First-principles data

MACE-MPA-0 (machine-learned potential) gives orthorhombic Al5Fe8Ge2Zn in Amm2 (closely spaced impurity pair) (remark: doubtful: it relaxed to a cell whose proportions differ from the given one's by over 8%) an E(pair) − E(isolated defects) of -0.163 eV.

HSEsol predicts that SnPd7Te8 in P2/m (middle pair) (remark: doubtful: it includes the strain energy of another functional's geometry) has an E(pair) − E(isolated defects) of -0.204 eV.